According to r²SCAN on HSE06 geometries, substitutional Ge on the Al site neighboring substitutional Li on the Al site in wurtzite AlN (P6$_3$mc) (charge 0, spin 1/2, about Cs symmetry, nucleus: N with 4 Al at 1.89 to 1.91 Å, 2.88 Å from the atom with the most spin, mean of 2 alike) has a quadrupolar coupling constant C$_Q$ for nitrogen-14 of 0.20 MHz and a ∫(ρ↑ − ρ↓) dV over the atom's Voronoi cell of 0.047 electrons.